Within PET-OMat-S (machine-learned potential), BiSb3Sc5Te (Cmcm, orthorhombic) is found to have a transverse sound velocity vt of the polycrystalline aggregate of 2.297 km/s and an elastic-constant Debye temperature TD of 257.5 K.
The (11-20) surface of indium tin antimonide (InSnSb) (P3m1, trigonal) (10.7 Å thick layer) was studied in r²SCAN, where its vacuum work function equals 4.18 eV.
Within r²SCAN+rVV10, W_V in titanium vanadium germanide (Ti4VGe3) (C2/c, monoclinic) (1 of 4 replaced) is found to have an energy of substitution of 0.50 eV.
Within PBEsol, a neutral Bi vacancy in BaBiBO4 (C2/m) (42-atom cell, from the pure elements) is found to have an E_f of 5.03 eV.
Cu_Sn× in Pd2CuSn intermetallic (P4/mmm, tetragonal) (periodic cell with 32 atoms) was studied in r²SCAN+D3(BJ), where its electronic DOS in a window of about ±0.4 eV centered on the Fermi energy equals 0.376 states/eV per atom.
Within r²SCAN, barium silver silicide (Ba2AgSi) (R3m, rhombohedral) is found to have an a-axis lattice constant of 4.647 Å, a lattice parameter c of 26.59 Å, a calculated density of 4.113 g/cm^3, a mean NN distance of 3.036 Å and a min. internuclear distance of 2.683 Å.
Within PBEsol, the (11-20) surface of BaMgZn2Ga2 intermetallic (P-3m1, trigonal) (8.8 Å thick layer) is found to have an electronic DOS in a window of about ±0.2 eV centered on the Fermi energy of 0.513 states/eV per atom.
The (10-10) surface of scandium nickel aluminum silicide (Sc3NiAl3Si2) (P-62m, hexagonal) (5.7 Å thick layer) was studied in PBEsol, where its surface formation energy equals 1.61 J/m².
Within PBEsol, Sc_Ca in cubic inverse perovskite Ca3GeO (1 of 24 replaced) (remark: doubtful: a reported test of magnetic order or of stability may not show what is said of it) is found to have an energy of substitution of 0.45 eV.
Cd3SnSe4 (I-42m) was studied in AM05, where its effective mass of electrons equals 0.32 m₀.
A (110) film of Ta3NbMn2 (about 9 Å thick ({110} on the underlying cubic axes)) was studied in r²SCAN-L, where its electronic DOS in a window of about ±0.2 eV centered on the Fermi energy equals 1.038 states/eV per atom.
Within SevenNet-l3i5 (machine-learned potential), potassium magnesium tin telluride (K2MgSnTe4) (I-42m, tetragonal) is found to have a ΔEf of -0.78 eV atom⁻¹.
A neutral W-on-Ti antisite in W2TiMoS8 (P3m1) (48-atom cell) was studied in rVV10, where its electronic DOS in a window of about ±0.4 eV centered on the Fermi energy equals 0.185 states/eV per atom.
AlBCu2Se4 (I-4, tetragonal) was studied in PET-MAD-S 1.6 (machine-learned potential), where its ΔEf equals -0.47 eV atom⁻¹.
The (010) surface of HfGeO4 (hafnium germanate) (P21212, orthorhombic) (10.0 Å thick layer) was studied in r²SCAN+rVV10 (remark: doubtful: it includes the strain energy of another functional's geometry), where its surface formation energy equals 1.64 J/m².
Within r²SCAN, TaNbC2 (I41/amd) is found to have an electronic DOS in a window of about ±0.2 eV centered on the Fermi energy of 0.331 states/eV per atom.